Computed values

formula & case & theory & remark & ²⁷Al C_Q [MHz] & electric field gradient asymmetry parameter & ∫(ρ↑ − ρ↓) dV over the atom's Voronoi cell [electrons] & net s-electron spin within the atom's projector augmented-wave sphere [electrons] & l = 1 component of the spin population in the atom's PAW sphere [electrons] \\
\hline
AlN & tin at the aluminum position, charge 0, spin 1/2, about Cs symmetry, nucleus: Al with 4 N at 1.89 to 1.90 Å, 5.24 Å from the atom with the most spin, mean of 2 alike & HSE06 & this charge is never the stable one & 1.69 & 0.26 & 0.003 & 0.001 & 0.001 \\